Simulation summary

Within GGA-PBEsol, substitutional Mn on Co sites at the Σ11 (113)[1-10] STGB in fluorite CoSi2 (solute coverage 1.07 atoms/nm²) (remark: not checked against measurements) is found to have an E_seg (best site, relative to the matching site in bulk CoSi2, negative if bound) of -1.16 eV.